Calculated properties

With optB88-vdW//rev-vdW-DF2, we obtain for CH<sub>3</sub>CH<sub>2</sub>C(O)CHCHCHCH* → CH<sub>3</sub>CH<sub>2</sub>C(O)CCHCHCH* + H* on Co(0001) (remark: the same calculation in rev-vdW-DF2 missed its lab check) a transition-state energy relative to the adsorbed reactant of 0.70 eV.

Calculations on HCO* → CH* + O* on Ir(211) with RPBE//rev-vdW-DF2 yield a transition-state energy relative to the adsorbed reactant of 1.37 eV.

With RPBE//rev-vdW-DF2, we obtain for the reaction SiCH3* → CH3* + Si* on Ru/Si-terminated CsCl-type RuSi(110) a transition-state energy relative to the adsorbed reactant of 1.68 eV.

Calculations on the elementary step MoO(NH)Cl* → MoO(NH)* + Cl* on β-Mo<sub>2</sub>N(001) (Mo/N termination) with rev-vdW-DF2 (remark: this method missed its lab check; the program warned about an electronic state) yield a transition-state energy relative to the adsorbed reactant of 0.33 eV.

With RPBE//rev-vdW-DF2, we obtain for the reaction SiN(CH3)2* → N(CH3)2* + Si* on Si-terminated C49-TiSi2(021) (axes a < c < b) a transition-state energy relative to the adsorbed reactant of 0.84 eV.

Calculations on the reaction SiI3* → SiI2* + I* on Si-terminated TiSi(210) (axes b < c < a) with r2SCAN+rVV10//rev-vdW-DF2 (remark: the same calculation in rev-vdW-DF2 missed its lab check; an adsorbate has partly split; further bonds break past the saddle) yield a transition-state energy relative to the adsorbed reactant of 0.05 eV.

With optB88-vdW//rev-vdW-DF2, we obtain for H<sub>2</sub>* → 2 H* on Cl-precovered Rh(111) (4.0 Cl/nm²) (1.01 nm² cell) (remark: the same calculation in rev-vdW-DF2 missed its lab check on clean surfaces' barriers) a transition-state energy relative to the adsorbed reactant of 0.08 eV, an E<sub>TS</sub> − E(separately adsorbed products) of 0.35 eV, an apparent activation energy relative to the gas-phase reactant of -0.18 eV and a transition-state destabilization relative to the clean surface, both energies referenced to the gas (positive = less stable) of 0.17 eV.

With rev-vdW-DF2, we obtain for the surface reaction MoO<sub>2</sub>(CH<sub>3</sub>)F_ads → MoO<sub>2</sub>F_ads + CH<sub>3</sub>_ads over Mo(110) (remark: this method missed its lab check) a transition-state energy relative to the adsorbed reactant of 0.25 eV.

With optB88-vdW//rev-vdW-DF2, we obtain for the reaction Al(CH3CH(CH2)CH3)2(CH2CHCH2)* → Al(CH3CH(CH2)CH3)(CH2CHCH2)* + CH3CH(CH2)CH3* on Al/Co-terminated CoAl(110) (remark: the same calculation in rev-vdW-DF2 missed its lab check; a bond is so stretched that an adsorbate may be little more than its pieces; the program warned about an electronic state) a transition-state energy relative to the adsorbed reactant of 0.43 eV.

Calculations on the reaction TiHCl* → TiCl* + H* on N/Ti-terminated TiN(100) with r2SCAN+rVV10//rev-vdW-DF2 (remark: the same calculation in rev-vdW-DF2 missed its lab check; the saddle has no imaginary mode on a rigid slab) yield a transition-state energy relative to the adsorbed reactant of 1.54 eV.

Calculations on SiN* → N* + Si* on Ru(10-15) with RPBE//rev-vdW-DF2 yield a transition-state energy relative to the adsorbed reactant of 0.76 eV.

Calculations on Al/Ni-terminated NiAl(110): Al(Me-amd)(C<sub>2</sub>H<sub>5</sub>)* -> Al(C<sub>2</sub>H<sub>5</sub>)* + Me-amd* (Me-amd: N,N'-dimethylacetamidinate) with rev-vdW-DF2 (remark: this method missed its lab check; DFT didn't follow the whole path) yield a transition-state energy relative to the adsorbed reactant of 0.58 eV.

Calculations on the reaction CN* → C* + N* on Al-terminated Al<sub>3</sub>Ta(110) with r2SCAN+rVV10//rev-vdW-DF2 (remark: the same calculation in rev-vdW-DF2 missed its lab check) yield a transition-state energy relative to the adsorbed reactant of 1.64 eV.

Calculations on surface decomposition of SiH<sub>2</sub>Cl<sub>2</sub>* to SiHCl<sub>2</sub>* + H* on the Si termination of TaSi<sub>2</sub>(10-12) with RPBE//rev-vdW-DF2 yield a transition-state energy relative to the adsorbed reactant of 0.06 eV and an apparent activation energy relative to the gas-phase reactant of 0.08 eV.

Calculations on SiBr<sub>2</sub>N(CH<sub>3</sub>)<sub>2</sub>* → N(CH<sub>3</sub>)<sub>2</sub>* + SiBr<sub>2</sub>* on Si-terminated Mo<sub>3</sub>Si(110) with r2SCAN+rVV10//rev-vdW-DF2 (remark: the same calculation in rev-vdW-DF2 missed its lab check) yield a transition-state energy relative to the adsorbed reactant of 0.64 eV.

With rev-vdW-DF2, we obtain for the breakdown of surface-bound Al(CH<sub>3</sub>)<sub>3</sub> to adsorbed Al(CH<sub>3</sub>)<sub>2</sub> and CH<sub>3</sub> fragments on Al-terminated θ-CuAl<sub>2</sub>(001) precovered with 8.2 × 10¹⁴ Cl atoms/cm² (1.46 nm² cell) (remark: this method missed its lab check on clean surfaces' barriers; the surface itself rearranges; the layer rearranges into a higher form than its reference, and a lower one may exist) a transition-state energy relative to the adsorbed reactant of 0.67 eV.

Calculations on the reaction Al(C2H5)2(acac)* → Al(C2H5)(acac)* + C2H5* on Al-terminated RuAl(100) (acac: acetylacetonate) with optB88-vdW//rev-vdW-DF2 (remark: the same calculation in rev-vdW-DF2 missed its lab check) yield a transition-state energy relative to the adsorbed reactant of 0.57 eV and an apparent activation energy relative to the gas-phase reactant of -2.34 eV.

With rev-vdW-DF2, we obtain for SiBr<sub>2</sub>_ads → SiBr_ads + Br_ads on silicon-terminated tetragonal WSi<sub>2</sub>(112) (remark: this method missed its lab check) a transition-state energy relative to the adsorbed reactant of 0.15 eV and an apparent activation energy relative to the gas-phase reactant of -2.13 eV.

Calculations on the surface reaction cyclo[CCHCHCHCH](ads) → cyclo[CCCHCHCH](ads) + H(ads) on PtSi(011) (Si termination, b < a < c setting) with r2SCAN+rVV10//rev-vdW-DF2 (remark: the same calculation in rev-vdW-DF2 missed its lab check) yield a transition-state energy relative to the adsorbed reactant of 1.39 eV.

Calculations on the dissociation of Al(N(CH<sub>3</sub>)<sub>2</sub>)I* into AlI* and N(CH<sub>3</sub>)<sub>2</sub>* on Al-terminated γ-TiAl(110) with r2SCAN+rVV10//rev-vdW-DF2 (remark: the same calculation in rev-vdW-DF2 missed its lab check; the slab's lower magnetic state isn't used) yield a transition-state energy relative to the adsorbed reactant of 1.03 eV.

Calculations on the reaction BC* → B* + C* on Al/Rh-terminated RhAl(110) with r2SCAN+rVV10//rev-vdW-DF2 (remark: the same calculation in rev-vdW-DF2 missed its lab check) yield a transition-state energy relative to the adsorbed reactant of 1.54 eV.

Calculations on CH<sub>2</sub>CH(O)CH<sub>2</sub>NC(ads) → CH<sub>2</sub>CHCH<sub>2</sub>NC(ads) + O(ads) on Ni-terminated δ-Ni<sub>2</sub>Si(100) (axes b < a < c) with rev-vdW-DF2 (remark: this method missed its lab check) yield a transition-state energy relative to the adsorbed reactant of 0.49 eV.

With RPBE//rev-vdW-DF2, we obtain for the elementary step CHC(CH)N* → CHCCH* + N* on the Si-terminated (111) surface of CoSi<sub>2</sub> at a preadsorbed Si coverage of 16.1 nm⁻² (1.12 nm² cell) a transition-state energy relative to the adsorbed reactant of 0.98 eV and a transition-state destabilization relative to the clean surface, both energies referenced to the gas (positive = less stable) of 0.51 eV.

With RPBE//rev-vdW-DF2, we obtain for the surface reaction Al(CH<sub>3</sub>)Br_ads → AlBr_ads + CH<sub>3</sub>_ads at the Al/Sc-terminated (111) surface of Al<sub>3</sub>Sc a transition-state energy relative to the adsorbed reactant of 1.20 eV.